Pb1 Pt2 S3 Se3 (space group Cm) | rev-vdW-DF2 | density of states within about 0.2 eV of the Fermi energy 0.119 states/eV per atom
Ge1 P1 Pt5 (space group P4/mmm), constrained to the Pt5SnP lattice | PBEsol | density of states within about 0.2 eV of the Fermi energy 0.464 states/eV per atom